DFT-r2SCAN predicts that Ag$_{6}$SiF$_{12}$ (space group R$\bar{3}$) has an Ag-projected mean phonon frequency of 98 cm⁻¹, a Si-projected mean phonon frequency of 532 cm⁻¹ and a F-projected mean phonon frequency of 263 cm⁻¹.

DFT-r2SCAN predicts that Sc(H2PO4)3 (space group R3c) has a Sc-projected mean phonon frequency of 302 cm⁻¹, a H-projected mean phonon frequency of 1649 cm⁻¹, a P-projected mean phonon frequency of 641 cm⁻¹ and an O-projected mean phonon frequency of 493 cm⁻¹.

DFT-r2SCAN gives Rh$_{2}$(SO$_{4}$)$_{3}$ (rhodium sulfate) (space group R$\bar{3}$) a Rh-projected mean phonon frequency of 243 cm⁻¹, a S-projected mean phonon frequency of 677 cm⁻¹ and an O-projected mean phonon frequency of 531 cm⁻¹.

r2SCAN+rVV10 predicts that CsTbZnSe$_{3}$ (space group Cmcm) has a Cs-projected mean phonon frequency of 58 cm⁻¹, a Tb-projected mean phonon frequency of 103 cm⁻¹, a Zn-projected mean phonon frequency of 142 cm⁻¹ and a Se-projected mean phonon frequency of 139 cm⁻¹.